Computed values

Compound  Case  Method  Remark  Result
methylated amorphous SiO<sub>2</sub> as a model for SiOCH, with 2.8 Si–CH<sub>3</sub> nm⁻² and 1.4 OH nm⁻²  reaction O-H* + CoCp2 → O-Co(C5H5)* + CpH (CoCp2 = bis(cyclopentadienyl)cobalt), 1.45 nm² supercell  optB88-vdW//r²SCAN+rVV10  not checked against measurements; its electronic state is in doubt; one patch of a glass that a learned potential made; the slab may have a lower form  reaction energy from the separated reactants to the separated products 1.03 eV; energy cost of desorbing the volatile by-product 1.68 eV
otherwise hydrogen-covered silicon (110) surface  reaction Cl* + H* → HCl(g) (recombinative desorption) at two bonded surface atoms (Si-Cl and Si-H), 1.25 nm² surface cell  r²SCAN+rVV10  not checked against measurements  energy change of reaction, final state = separated products 3.12 eV; reaction energy to the adsorbed products, before desorption 2.81 eV; energy needed to release the adsorbed product into the gas phase 0.30 eV
dissociation step *CH<sub>3</sub>OH → *CH<sub>3</sub> + *OH on F/Mo(110) with 7.1 F atoms per nm² already on the surface  surface cell area 1.12 nm²  optB88-vdW//rev-vdW-DF2  not checked against measurements; the layer rearranges into a higher form than its reference, and a lower one may exist  reaction energy E<sub>rxn</sub>, non-interacting separate adsorbates -1.10 eV
hexagonal MoSi<sub>2</sub>(10-11) surface reaction MoI<sub>2</sub>(ad) + H(ad) → MoI(ad) + HI(ad) (Si termination)  -  rev-vdW-DF2  this method puts whole depositions too far uphill  reaction energy E<sub>rxn</sub>, non-interacting separate adsorbates 1.44 eV
SiCl<sub>2</sub>CH<sub>3</sub> dissociation into CH<sub>3</sub> and SiCl<sub>2</sub> on the Si-terminated (011) surface of IrSi (lattice axes b < a < c)  -  RPBE//rev-vdW-DF2  not checked against measurements  reaction energy E<sub>rxn</sub>, non-interacting separate adsorbates -0.47 eV
clean tungsten (110) surface  reaction HfCp(OMe)3 → Hf(C5H5)(OMe)2* + OMe* (HfCp(OMe)3 = (cyclopentadienyl)trimethoxohafnium) at a full inhibitor layer of bis(dimethylamino)dimethylsilane (bound by SiMe2(NMe2)2 → SiC4H12N* + C2H6N*; 1.3 per nm²), 1.48 nm² supercell  rev-vdW-DF2//r²SCAN+rVV10  not checked against measurements; the inhibitors move aside, over an unknown barrier  final-state energy with products adsorbed, relative to reactants at infinite separation 1.26 eV
the reaction cyclo[CH(SiH)CHCHCHCH]* → (Cp)* + SiH* on Si-terminated PtSi(011) (axes b < a < c)  -  r²SCAN+rVV10//rev-vdW-DF2  not checked against measurements  reaction energy E<sub>rxn</sub>, non-interacting separate adsorbates 0.42 eV
*SiClCH3 → *SiCH3 + *Cl over Co(0001)  -  optB88-vdW//rev-vdW-DF2  not checked against measurements  reaction energy E<sub>rxn</sub>, non-interacting separate adsorbates -0.50 eV
a-Si<sub>2</sub>N<sub>2</sub>O  reaction Si-N + HF → Si-F + H-N of one molecule with one Si-N bond, one representative bond, d(Si–N) = 1.75 Å, forming ∠Si–N–Si = 109° and 121°, attacked Si bound to 4 N, leaving N to 3 Si  r²SCAN on r²SCAN+rVV10 geometries  the same calculation in r2SCAN+rVV10 missed its lab check on reaction energies; a learned potential made the glass; the attacked bond doesn't fully break  reaction energy relative to the gas-phase molecule and the pristine glass (negative = exothermic) 0.32 eV
the reaction H2* → 2 H* on Co/Si-terminated CoSi(100)  -  rev-vdW-DF2  not checked against measurements  reaction energy E<sub>rxn</sub>, non-interacting separate adsorbates 0.21 eV
the reaction Al(CH2CHCH2)I* → AlI* + CH2CHCH2* on Al/Co-terminated CoAl(110)  -  r²SCAN+rVV10//rev-vdW-DF2  this method puts whole depositions too far uphill; the slab's lower magnetic state isn't used  reaction energy E<sub>rxn</sub>, non-interacting separate adsorbates -0.12 eV
Ru(10-11): cyclo[CH(O)CHCHCHCH]* → cyclo[CCHCH(O)CHCH]* + H*  -  r²SCAN+rVV10//rev-vdW-DF2  not checked against measurements  reaction energy E<sub>rxn</sub>, non-interacting separate adsorbates -0.14 eV
the reaction Al(N(CH3)2)3Cl* → Al(N(CH3)2)2Cl* + N(CH3)2* on Al-terminated RuAl(100)  -  rev-vdW-DF2  this method puts whole depositions too far uphill  reaction energy E<sub>rxn</sub>, non-interacting separate adsorbates -0.11 eV
the reaction CH3NCHC(CH2)O* → CH3NCC(CH2)O* + H* on Ni-terminated δ-Ni2Si(100) (axes b < a < c)  -  rev-vdW-DF2  not checked against measurements  reaction energy E<sub>rxn</sub>, non-interacting separate adsorbates 0.70 eV
bond-breaking step that turns adsorbed CHOH into adsorbed HCO plus hydrogen adatom on Al/Sc-terminated Al<sub>3</sub>Sc(111)  -  RPBE//rev-vdW-DF2  not checked against measurements  reaction energy E<sub>rxn</sub>, non-interacting separate adsorbates -0.47 eV
loss of one F atom from adsorbed SiF(CH<sub>3</sub>)<sub>2</sub> to the Ir(111) surface, leaving Si(CH<sub>3</sub>)<sub>2</sub>* and F*  -  optB88-vdW//rev-vdW-DF2  not checked against measurements  reaction energy E<sub>rxn</sub>, non-interacting separate adsorbates 1.08 eV
Ge-monolayer-covered Si(001)-(2×1), H-terminated except at the reaction site  reaction SiH2* → Si* + H2(g) (elimination from an adsorbed fragment; the group's H leaves with one of its own H atoms) bridging neighbouring atoms of two dimers in one row (Ge and Ge), 2.36 nm² surface cell  r²SCAN+rVV10  not checked against measurements  energy change of reaction, final state = separated products 1.22 eV; reaction energy to the adsorbed products, before desorption 1.21 eV; energy needed to release the adsorbed product into the gas phase 0.01 eV
SiOCH<sub>3</sub>(ads) → CH<sub>3</sub>O(ads) + Si(ads) on Si-terminated TaSi<sub>2</sub>(10-12)  -  optB88-vdW//rev-vdW-DF2  not checked against measurements  reaction energy E<sub>rxn</sub>, non-interacting separate adsorbates -0.25 eV
the reaction CH3N(CH3)CH2CHCH2* → N(CH3)2* + CH2CHCH2* on Al-terminated θ-CuAl2(001)  -  RPBE//rev-vdW-DF2  not checked against measurements  reaction energy E<sub>rxn</sub>, non-interacting separate adsorbates -0.55 eV
bare TiN(100)  reaction APTES → Si(OEt)2(C3H8N)* + OEt* (APTES = (3-aminopropyl)triethoxysilane), 1.16 nm² cell  optB88-vdW//r²SCAN+rVV10  not checked against measurements; the product is barely a minimum  final-state energy with products adsorbed, relative to reactants at infinite separation -2.07 eV
bare Nb(110)  etch step XeF2(g) → F (on 3 Nb) + XeF (on 3 Nb) (XeF2 breaking its Xe-F bond), 1.23 nm² cell  rev-vdW-DF2//r²SCAN+rVV10  not checked against measurements  reaction energy from the separated reactants to the product -4.28 eV
clean platinum (111) surface  reaction Ru(dmbd)(CO)3 → C9H9O3Ru* + H* (by C-H scission; Ru(dmbd)(CO)3 = tricarbonyl(2,3-dimethylbutadiene)ruthenium), 1.07 nm² supercell  rev-vdW-DF2//r²SCAN+rVV10  not checked against measurements; its electronic state is in doubt  final-state energy with products adsorbed, relative to reactants at infinite separation -2.48 eV
hydrogenated amorphous silicon carbonitride (SiCN:H) with 39% H (modelled as Si36N22C28H54)  reaction Si-C + HCl → Si-Cl + H-C of one molecule with one Si-C bond, at one 1.91 Å bond picked as typical, with the attacked Si bonded to 1 N and 3 C, and the leaving C to 4 Si at angles of 99°, 102° and 108° to the bond  r²SCAN on r²SCAN+rVV10 geometries  the same calculation in r2SCAN+rVV10 missed its lab check on reaction energies; the glass is a bond-switching model; the molecule splits at another bond first  reaction energy relative to the gas-phase molecule and the pristine glass (negative = exothermic) 0.58 eV
bond scission in CH<sub>2</sub>CC* to give CH<sub>2</sub>* and C2* on the N-terminated ε-TaN(10-11) slab  -  optB88-vdW//rev-vdW-DF2  not checked against measurements  reaction energy E<sub>rxn</sub>, non-interacting separate adsorbates 0.00 eV